Simulation summary

| Formula | Symmetry | Functional | Result |
|---|---|---|---|
| Mg3Pt4Ge4 | Immm | r²SCAN | average Bader charge of Mg 1.63 e; average Bader charge of Pt -1.55 e; average Bader charge of Ge 0.32 e |
| Cs3F5 | Fdd2 | r²SCAN | average Bader charge of Cs 0.92 e; average Bader charge of F -0.55 e |
| YScMg2 | P4/mmm | r²SCAN | average Bader charge of Y 1.00 e; average Bader charge of Sc 0.88 e; average Bader charge of Mg -0.94 e |
| Zr2Pd2SnGe | Pm | r²SCAN | average Bader charge of Zr 1.70 e; average Bader charge of Pd -1.34 e; average Bader charge of Sn -0.23 e; average Bader charge of Ge -0.48 e |
| Pd4Pt4In | I4/mmm | r²SCAN | average Bader charge of Pd -0.04 e; average Bader charge of Pt -0.22 e; average Bader charge of In 1.01 e |
| Ba3Sc(CO3)F7 | Cmcm | r²SCAN | average Bader charge of Ba 1.73 e; average Bader charge of Sc 2.21 e; average Bader charge of C 2.34 e; average Bader charge of O -1.32 e; average Bader charge of F -0.83 e |
| Mg3Ni2In7 | Cmmm | r²SCAN | average Bader charge of Mg 1.47 e; average Bader charge of Ni -0.88 e; average Bader charge of In -0.38 e |
| K5AmTaP4 | Cc | r2SCAN+rVV10 | average Bader charge of K 0.75 e; average Bader charge of Am 1.29 e; average Bader charge of Ta 1.52 e; average Bader charge of P -1.63 e |
| Ba2HfSeS3 | Immm | r2SCAN+rVV10 | average Bader charge of Ba 1.52 e; average Bader charge of Hf 2.20 e; average Bader charge of Se -1.23 e; average Bader charge of S -1.34 e |
| Sc4PdZnAl2 | R-3m | r²SCAN | average Bader charge of Sc 1.44 e; average Bader charge of Pd -1.87 e; average Bader charge of Zn -1.19 e; average Bader charge of Al -1.35 e |
| SrLaNi4 | F-43m | r²SCAN | average Bader charge of Sr 1.15 e; average Bader charge of La 1.16 e; average Bader charge of Ni -0.58 e |
| Mn3Co | Immm | r²SCAN | average Bader charge of Mn 0.19 e; average Bader charge of Co -0.57 e |
| K3Cu2O4 | Cmcm | r²SCAN | average Bader charge of K 0.82 e; average Bader charge of Cu 1.07 e; average Bader charge of O -1.15 e |
| LaB12H12 | P31c | r²SCAN | average Bader charge of La 1.73 e; average Bader charge of B 0.49 e; average Bader charge of H -0.63 e |
| K2Sn(AsO4)2 | P-3 | r²SCAN | average Bader charge of K 0.88 e; average Bader charge of Sn 2.70 e; average Bader charge of As 2.83 e; average Bader charge of O -1.27 e |
| Zr5Mn | Cmmm | r²SCAN | average Bader charge of Zr 0.35 e; average Bader charge of Mn -1.74 e |